{"compound": "AuInSb", "space_group": "P3m1", "method": "PBEsol", "bulk modulus B [GPa]": 61}
{"compound": "Cd2Cs2S4Sr", "space_group": "C2/m", "method": "SevenNet-l3i5 (machine-learned potential)", "bulk modulus B [GPa]": 24}